DFT results

crystal  method  remark  result
AuMg/Al₂O₃  r2SCAN with HSE06 band edges  a learned potential made the glass; doubtful  φBp 4.93 eV
K₃OI (110)/CuInSe₂ (101)  r2SCAN+rVV10  -  work of separation (WoS) 0.701 J/m2; closest atomic contact across the interface 1.96 Å; dipole potential step across the interface -3.14 eV